r2SCAN run on CsCl-type LaZn in Pm-3m finished: bulk modulus B0 = 50 GPa
r2SCAN run on CaCu2Si2 in I4/mmm finished: bulk modulus B0 = 101 GPa; vs experiment: bulk modulus = 93 GPa
r2SCAN run on HfNbGe in I4/mmm finished: bulk modulus B0 = 157 GPa
r2SCAN run on MnNbSb in F-43m finished: bulk modulus B0 = 110 GPa
r2SCAN run on In5Ni2Sr in Immm finished: bulk modulus B0 = 66 GPa
r2SCAN run on La2MgZn2 in Cmmm finished: bulk modulus B0 = 38 GPa
r2SCAN run on Ni5Se8 in F-43m finished: bulk modulus B0 = 72 GPa
r2SCAN run on MgPd2Pt5 in I4/mmm finished: bulk modulus B0 = 216 GPa
r2SCAN run on BaCuMg2Se4 in Cmcm finished: bulk modulus B0 = 53 GPa
r2SCAN run on NbNiPd in Cmcm finished: bulk modulus B0 = 213 GPa
r2SCAN run on Al2MoO9Sr3 in P-3m1 finished: bulk modulus B0 = 175 GPa
r2SCAN+rVV10 run on GeP2S6 in R3 finished: bulk modulus B0 = 28 GPa
r2SCAN run on AlGaZn2 in C2/m finished: bulk modulus B0 = 82 GPa
r2SCAN run on Ag2GeSiSr in I4mm finished: bulk modulus B0 = 73 GPa
r2SCAN run on AsGe2Ru3Sc3 in P-62m finished: bulk modulus B0 = 162 GPa
r2SCAN run on AuPt2Sr4 in R-3m finished: bulk modulus B0 = 42 GPa